Calculated properties

| Crystal | Space group | Case | measured | Functional | Remark | Result |
|---|---|---|---|---|---|---|
| Zr2Sn3Se10 | C2/m | two-dimensional structure, 2 layers | - | HSE06+D3 | - | theoretical E_g^dir 1.607 eV |
| Rh3NiB2 | C2/m | - | - | DFT-r2SCAN | - | near-Fermi-level density of states (DOS, window half-width ≈ 0.4 eV) 0.573 states/eV per atom |
| In4Ga3As3Sb4 | P1 | point defect P_As (next to 4 In), 1 in 6 | - | TM | doubtful: it includes the strain energy of another functional's geometry | substitutional energy 0.1 eV |
| K5PdO2I | P4/mmm | point defect Ca_K (14-fold site), 1 in 20 | - | DFT-r2SCAN | - | lattice parameter a 5.320 Å; lattice parameter c 9.071 Å; avg. dopant–NN distance (2 neighbors) 2.172 Å; lattice volume change on a per-atom basis -1.069 % |
| Ti4Ir3 | P6_3/m | neutral point defect C_i, 28-atom cell | - | DFT-r2SCAN | - | near-Fermi-level density of states (DOS, window half-width ≈ 0.4 eV) 0.677 states/eV per atom |
| ZrIrCo4 | F-43m | point defect Rh_Co, 1 in 16 | - | OFR2 | - | near-Fermi-level density of states (DOS, window half-width ≈ 0.4 eV) 1.185 states/eV per atom; spin polarization near E_F -58.39 %; net spin magnetic moment per cell 24.45 Bohr magnetons; maximum atom-resolved spin moment 1.581 Bohr magnetons |
| Al3InGa4P6Sb2 | Pm | - | - | r²SCAN-L | doubtful: it includes the strain energy of another functional's geometry | energy relative to the composition-weighted average of In2Ga2P3Sb and Al2Ga2P3Sb in their R3m forms 1.398 meV per atom |
| güggenite (MgCu2O3) | - | - | - | LDA+U | - | near-Fermi-level density of states (DOS, window half-width ≈ 0.4 eV) 0.345 states/eV per atom |
| Ti2WRu | P4/mmm | - | - | DFT-PBEsol | - | E_f -0.4 eV per atom |
| W2Fe3P | P6_3/mmc | - | - | PBEsol+DMFT | - | theoretical band-gap energy 0.0 eV |
| Ag | - | (311)-oriented film, about 10 Å thick, with Pt for the outermost Ag | - | DFT-PBEsol | - | theoretical band-gap energy 0.0 eV |
| ZrO2 | Pca2_1 | (110)-oriented surface, 10.9 Å film | bulk ZrO2 (phase not stated): band gap = 5.8 eV (indirect) | DFT-HSE06 | - | theoretical band-gap energy 5.2 eV |
| damiaoite (PtIn2) | - | (311)-oriented surface, 7.7 Å film | - | r²SCAN+SOC | doubtful: it includes the strain energy of another functional's geometry | surface energy σ 1.2 J/m2 |
| CdHg2ZnS4 | I-42m | (100) surface, 5.7 Å film | - | DFT-PBEsol | - | surface energy σ 0.7 J/m2 |
| NiPtSe4 | P1 | - | - | r²SCAN+rVV10 | - | cell volume per atom 19 Å^3/atom |
| Hf2AlGe4 | P-4m2 | - | - | rev-vdW-DF2 | - | near-Fermi-level density of states (DOS, window half-width ≈ 0.4 eV) 0.271 states/eV per atom |